DFT results

Crystal  Space group  Case  Theory  Remark  Result
gaseous BHBr2  -  name: dibromoborane  ωB97M-V//ωB97X-D3(BJ)  -  ionisation energy (vertical) 10.83 eV; IE_ad 10.51 eV
a-InGaZnO (In:Ga:Zn = 2:3:1)  -  Ga atom (bonded to 4 O; 2.65 Å from the defect) at interstitial H (charge -1; as a hydroxyl; nearest metals Ga at 2.5 Å, Ga at 2.7 Å, In at 2.8 Å, In at 3.0 Å and Ga at 3.2 Å)  HSE06 on r²SCAN geometries  such values missed their lab check; a learned potential made the glass; it may ionize in a larger cell; metals trap two of the electrons, and in HSE06 such forms are almost never as stable as charge +1  ⁷¹Ga quadrupolar coupling constant C_Q 16.8 MHz
amorphous HfO$_{2}$ surface with an OH density of 6.7 nm⁻²  -  reaction [C6H6N]* + Hf(MeCp)2Me2 → Me* + [C6H6N]Hf(MeCp)2Me (Hf(MeCp)2Me2 = dimethylbis(methylcyclopentadienyl)hafnium) at a full inhibitor layer of aniline (bound by aniline + OH* → C6H6N* + H2O; 4.2 per nm²), supercell area 1.19 nm², p$_{gas}$ = 10 Pa  transition-state theory on ωB97M-V//r²SCAN+rVV10  not checked against measurements; a higher saddle may lie on the way; crowded by its periodic images; from a constrained structure, not a true saddle; one patch of a glass that a learned potential made; with estimated vibrations  log10 of the net turnover frequency in s⁻¹ at 150 °C, neglecting competing reactions -18.8; log10 of the net turnover frequency in s⁻¹ at 250 °C, neglecting competing reactions -15.8; log10 of the net turnover frequency in s⁻¹ at 350 °C, neglecting competing reactions -13.8
amorphous Ga-Zn-O with Ga:Zn = 5:1  -  O atom (neighbours Ga at 1.84 Å (which has 4 O), Ga at 1.85 Å (4 O), Ga at 1.93 Å (3 O); 3.67 Å from the defect) at an O vacancy (charge +1; the missing O was bonded to 3 Ga; nearest metals Ga at 1.8 Å, Ga at 2.1 Å, Ga at 2.6 Å, Ga at 3.1 Å and Ga at 3.1 Å)  r2SCAN  a learned potential made the glass; this form is never the stable one in HSE06  site-projected s spin magnetisation (PAW sphere) 0.006 electrons; p contribution to the atom's net spin in its projector augmented-wave (PAW) sphere 0.037 electrons
4H-silicon carbide  P6$_{3}$mc  Li-for-Si substitution, lattice site of multiplicity 2 and Wyckoff letter a, bonded to 4 C, bond lengths averaging 1.88 Å  HSE06  -  shortest Li–C bond length, q = +1 2.09 angstrom; off-centre displacement of the Li atom at charge +1 0.07 angstrom; shortest Li–C bond length, q = 0 2.08 angstrom; off-centre displacement of the Li atom at charge 0 0.06 angstrom; shortest Li–C bond length, q = -1 1.95 angstrom; off-centre displacement of the Li atom at charge -1 0.12 angstrom
hydroxylated (111)-oriented slab of bixbyite In$_{2}$O$_{3}$ with 3.4 bridged OH groups per nm²  -  surface O atom (bonded to In, and to Hf of the adsorbate; accepting an H bond from O; 0.7 Å above the adsorbate-free surface's top heavy atom) beside the adsorbed product of the step O-H* + Hf(NEtMe)4 → O-Hf(NEtMe)3* + HNEtMe, surface coverage 0.56 nm⁻²  r²SCAN ΔSCF on r²SCAN+rVV10 geometries  its lab check passed, but had no case like this; the product may have lower forms  initial-state part of BE(O 1s) − BE(substrate O 1s) -0.55 eV
Al-terminated RuAl(100) with one Ru atom 1.3 Å below the surface replaced by Rh  -  -  BEEF-vdW on rescaled rev-vdW-DF2 geometries  the same calculation in rev-vdW-DF2 missed its lab check on pure metals  formation energy of substitutional Rh on the Ru site (referenced to the elemental solids) -0.82 eV; segregation energy relative to the equivalent site 4.3 Å below the surface (negative if this site is favored) 0.17 eV
Ta$_{2}$AlC  P6$_{3}$/mmc  W-for-Ta substitution  PBEsol on r²SCAN geometries  not checked against measurements  solution energy of W relative to bulk W and bulk Ta 1.03 eV
fluorinated rutile SnO2(110), with 4.7 terminal F and 4.7 bridging F per nm²  -  etch step *SnF + *O + HF(g) + HF(g) → *SnF-F + *O-H + HF(g) (HF splitting its H-F bond over SnF and O, with a second HF as the proton's relay), simulation box with 1.29 nm² in-plane area  r²SCAN+rVV10  not checked against measurements; sensitive to the slab's thickness  energy of co-adsorption of both molecules prior to reaction (exothermic negative) -0.99 eV
OH-terminated amorphous SiO$_{2}$ (4.1 OH nm⁻²)  -  C atom (in a molecule with no bond to the surface; bonded to 3 H and C) of intact adsorbed BuNH2, surface coverage 0.69 nm⁻²  r²SCAN ΔSCF on r²SCAN+rVV10 geometries  its lab check passed, but had no case like this; one small patch, and a learned potential made the glass; the surface is metastable, as it has a lower form  C 1s binding energy (referenced to the vacuum level of the adsorbate-free surface, calibrated to one measured line) 289.48 eV
reaction Ni(tmeda)Cl2* + Si(CH3)3* → Ni(tmeda)Cl* + SiCl(CH3)3* on Ni(111)  -  tmeda: tetramethylethylenediamine  rev-vdW-DF2  this method puts whole depositions too far uphill  ΔE of reaction with adsorbates at infinite separation -0.38 eV
CH3CCHC(CH2)O adsorbed on Ni/Si-terminated NiSi(111)  -  -  rev-vdW-DF2  this method missed its lab check  formation energy taking CH$_{4}$(g), H$_{2}$O(g) and H$_{2}$(g) as reference states 4.04 eV
the gas-phase reaction TiBr4 + HF → TiFBr3 + HBr  -  -  r²SCAN-D4//PBE0-D3(BJ)  not checked against measurements  ΔH$_{rxn}$ at 298 K -25.3 kJ/mol
adsorbed GeCl$_{4}$ on a fluorinated α-Al$_{2}$O$_{3}$ (0001) surface carrying 15.3 bridging F atoms per nm²  -  non-dissociative adsorption, θ = 0.73 nm⁻²  ωB97M-V//r²SCAN+rVV10  not checked against measurements  adsorption energy (negative if bound) -0.37 eV
TiN(111) covered by 2/3 ML O + 1/3 ML OH, both on the N sites that continue the bulk lattice  -  surface O atom (bonded to 3 Ti, and to Zr of the adsorbate; 0.1 Å above the adsorbate-free surface's top heavy atom) beside intact adsorbed ZrCl4, surface coverage 1.08 nm⁻²  r²SCAN on r²SCAN+rVV10 geometries  an idealized termination  net Bader charge of the oxygen atom in the ground state -1.34 e; q$_{Bader}$(O) with the core hole (hole charge included) -0.85 e
SiH$_{3}$SiH$_{2}$SiH$_{2}$* → SiH$_{3}$SiH$_{2}$* + SiH$_{2}$* on the Si-terminated (10$\bar{1}$1) surface of hexagonal MoSi$_{2}$  -  -  RPBE//rev-vdW-DF2  not checked against measurements; a bond is so stretched that an adsorbate may be little more than its pieces  ΔE of reaction with adsorbates at infinite separation -0.43 eV
an isolated pair of neutral P and Ta atoms  -  lowest electronic state found, head-on collision, by centre-of-mass energy  scalar-relativistic ωB97M-V  not checked against measurements; lacks spin-orbit coupling, which matters here  distance of closest approach r$_{0}$ at E = 1 eV 1.688 angstrom; distance of closest approach r$_{0}$ at E = 3 eV 1.635 angstrom; distance of closest approach r$_{0}$ at E = 10 eV 1.507 angstrom; distance of closest approach r$_{0}$ at E = 30 eV 1.307 angstrom; distance of closest approach r$_{0}$ at E = 100 eV 1.042 angstrom; distance of closest approach r$_{0}$ at E = 300 eV 0.803 angstrom
Ge (Fd-3m) with Al on 0.463% of the Ge sites (2.0×10²⁰ cm⁻³)  -  periodic array of neutral dopants, at the undoped r2SCAN lattice, no spin-orbit coupling, conduction band edge taken at L  LAK on r²SCAN geometries  not checked against measurements  doping-induced valence band edge shift (aligned at the host cores) 0.029 eV; retained spectral weight at the valence band maximum (VBM) 99 %; Al-projected weight of the valence-band edge 0.5 %; ΔE$_{C}$ on doping (host-core aligned) 0.021 eV; spectral weight retained by the conduction band edge 99 %; Al contribution to the conduction band minimum 0.2 %
gas-phase proton-transfer reaction SiH$_{3}$N(CH$_{3}$)$_{2}$ + HCOOH → SiH$_{3}$OCHO + HN(CH$_{3}$)$_{2}$  -  -  PBE0-D3(BJ)//ωB97X-D3(BJ)  the same calculation in ωB97M-V missed its lab check on activation energies; the saddle lies below the separated products  ΔH‡ (298 K, singlet path, vs. separated reactants) -35.5 kJ/mol
P21/c-phase Hf$_{0.5}$Zr$_{0.5}$O$_{2}$ doped with germanium (6.25% of cations) and containing uncompensated oxygen vacancies (3.12% of oxygen sites)  -  relaxed lattice parameters and positions (zero stress), one Hf$_{15}$Zr$_{15}$Ge$_{2}$O$_{62}$ SQS, no configurational averaging  r²SCAN+rVV10  not checked against measurements  computed band gap (counting any defect levels) 2.59 eV
diamond cubic silicon  Fd$\bar{3}$m  Ti in an interstitial position, charge +2, spin 1, about C3v symmetry, nucleus: Si with 4 Si at 2.36 to 2.47 Å and 1 Ti at 2.74 Å, 2.74 Å from the atom with the most spin, mean of 3 alike  DD-PBE0 on HSE06 geometries  -  atomic spin population (Voronoi partitioning) 0.054 electrons
C  Fd-3m  Ga on C's site, net spin 2 μB at charge +1 and 1 μB at charge 0  HISS  such values missed their lab check  E(q = +1, R$_{eq}$ of q = 0) − E(q = +1, R$_{eq}$ of q = +1) 0.24 eV; Huang–Rhys factor S for relaxation in charge state +1 from the geometry of charge state 0 3.5; accepting-mode phonon energy ħΩ for charge state +1, along the +1/0 configuration coordinate 67 meV; E(q = 0, R$_{eq}$ of q = +1) − E(q = 0, R$_{eq}$ of q = 0) 0.30 eV; Huang–Rhys factor S for relaxation in charge state 0 from the geometry of charge state +1 3.6; accepting-mode phonon energy ħΩ for charge state 0, along the +1/0 configuration coordinate 84 meV
gas-phase dissociative electron attachment e⁻ + SiH2(OMe)2 → SiH(OMe)2⁻ + H  -  -  PBE0-D3(BJ)//ωB97X-D3(BJ)  not checked against measurements  thermochemical reaction threshold ΔE(0 K) 2.64 eV
the reaction TaBr2* → TaBr* + Br* on N-terminated ε-TaN(10-11)  -  -  optB88-vdW//rev-vdW-DF2  this method puts whole depositions too far uphill  ΔE of reaction with adsorbates at infinite separation -0.40 eV